Simulation summary

Formula & Space group & Case & Functional & Remark & Total spin moment per cell [Bohr magnetons] & Highest spin moment of any atom [Bohr magnetons] \\
\hline
Al2SiTe & I-42d & Ge_Al defect, on 1 of 16 sublattice sites & LDA & doubtful & 0.000 & 0.000 \\